Computed values

We ran LAK on r²SCAN geometries on an O atom (bonded to 3 In at 2.04 to 2.15 Å) in InGaZnO4 (amorphous, quench rate = 270 K/ps) (defect-free, quenched sample 8) (remark: such values missed their lab check; a learned potential made the glass) and found that its quadrupole coupling C_Q of ¹⁷O is 3.81 MHz.